Ga₂TeSe₄ in I4/m
functional: PBEsol+D3(BJ)
E_f: -0.4 eV per atom

B4N3P in Amm2, Se substituting for P, 1 in 8
functional: MS-B86bl
remark: doubtful: it includes the strain energy of another functional's geometry
substitutional energy: 3.6 eV